Computed values

Pb1 Sn1 Te2 (110) surface (P4/mmm), t_film = 12.7 Å; PBEsol; surface energy 0.2 J/m^2
Mo1 Ru1 (11-20) surface (P-6m2), t_film = 5.5 Å; PET-MAD-S 1.6 (machine-learned potential); surface energy 3.0 J/m^2
Hf2TaNbC4 (C2/m), (010) surface, 8.1 Å film; AM05 (remark: doubtful: it includes the strain energy of another functional's geometry); surface energy 3.6 J/m^2
C1 Ge1 Si1 Sn1 (11-20) surface (R3m), t_film = 3.8 Å; r2SCAN; surface energy 1.0 J/m^2
cubic InN (110) surface, t_film = 10.6 Å; MACE-MPA-0 (machine-learned potential); surface energy 1.3 J/m^2
baddeleyite-type TiO2 (001) surface, t_film = 5.0 Å; WC (remark: doubtful: it includes the strain energy of another functional's geometry); surface energy 0.9 J/m^2 [measured: TiO2 (rutile, P42/mnm): mean surface energy 2.2 J/m² (surface enthalpy)]
Co1 Ge3 Hf3 Pd2 (010) surface (Amm2), t_film = 17.7 Å; PBE; surface energy 1.9 J/m^2
C2 W1 Zr1 (11-20) surface (P-6m2), t_film = 4.6 Å; AM05 (remark: doubtful: it includes the strain energy of another functional's geometry); surface energy 2.8 J/m^2
Ag2 Co1 Sn1 (110) surface (F-43m), t_film = 4.5 Å; PET-OMat-S (machine-learned potential); surface energy 0.6 J/m^2
As1 Ga1 In2 N2 (11-20) surface (P3m1), t_film = 7.2 Å; PBEsol; surface energy 0.4 J/m^2
ordered ZnS0.8Te0.2 (100) surface (I-4m2), t_film = 5.9 Å; PBEsol; surface energy 0.5 J/m^2
ScPdZn (Cmcm), (100) surface, 6.4 Å film; PBEsol; surface energy 1.6 J/m^2
zincblende HfC (110) surface (F-43m), t_film = 10.6 Å; PET-OMAD-S (machine-learned potential); surface energy 2.0 J/m^2 [measured: HfC (phase not stated): mean surface energy 1.825 J/m² (1773 K, multiphase equilibrium)]
w-BN (10-10) surface, t_film = 8.8 Å; r2SCAN (remark: doubtful: it includes the strain energy of another functional's geometry); surface energy 2.1 J/m^2
ordered Mg0.5Zn0.5O (11-20) surface (P3m1), t_film = 8.2 Å; PBE (remark: doubtful: it includes the strain energy of another functional's geometry); surface energy 1.3 J/m^2
wurtzite HgS (11-20) surface, t_film = 8.3 Å; PET-MAD-S 1.6 (machine-learned potential); surface energy 0.2 J/m^2